Calculated properties

Ba2BiCmO6 (P21/c) | r2SCAN | electron density of states mass 0.56 m_e | effective density of conduction states at 300 K 1.1e+19 per cm³ | distance to the next conduction band of its spin 0.00 eV | hole mass 1.5 m_e | hole density of states mass 3.1 m_e | effective density of valence states at 300 K 1.4e+20 per cm³
Li3NdY2Se6 (C2/m) | r2SCAN | electron density of states mass 1.2 m_e | effective density of conduction states at 300 K 3.2e+19 per cm³ | distance to the next conduction band 0.42 eV | hole mass 0.77 m_e | hole density of states mass 1.9 m_e | effective density of valence states at 300 K 6.4e+19 per cm³
Li4Mn3O7 (P-1) | r2SCAN+U | electron density of states mass 1.5 m_e | effective density of conduction states at 300 K 4.7e+19 per cm³ | distance to the next conduction band of its spin 0.17 eV | distance to the conduction bottom of the other spin 0.57 eV | hole mass 5.9 m_e | hole density of states mass 9.5 m_e
CaBi4O9 (P2/c) | r2SCAN | electron density of states mass 1.7 m_e | effective density of conduction states at 300 K 5.4e+19 per cm³ | distance to the next conduction band 0.07 eV | hole mass 2.7 m_e | hole density of states mass 3.2 m_e | effective density of valence states at 300 K 1.4e+20 per cm³